| crystal | space group | system | method | remark | result |
|---|---|---|---|---|---|
| gas-phase oxygen transfer Ir(Me-amd)(CO) + N2O → IrO(Me-amd)(CO) + N2 | - | Me-amd: N,N'-dimethylacetamidinate | ωB97X-D3(BJ) | - | atomic charge of Ir in the first reactant from Hirshfeld population analysis 0.06 e; length of the nitrogen–oxygen bond that reacts in the second reactant 1.18 Å; Mayer's bond order for the reacting nitrogen-oxygen bond in the second-listed reactant 1.74; q_Hirshfeld(N) at the reaction site in reactant 2 0.22 e |
| hexagonal HfB₂ | P6/mmm | nickel impurity atoms dissolved, chemical potentials bounded by the elemental phases or spontaneous vacancy formation, competing compounds not considered | optB86b-vdW on r²SCAN geometries | not checked against measurements; may not be converged with the cell's size; this route is in doubt | Hf-rich equilibrium activation enthalpy of interstitial diffusion, with its most stable site as the zero of energy 7.62 eV; B-rich equilibrium activation enthalpy of interstitial diffusion, with its most stable site as the zero of energy 6.71 eV |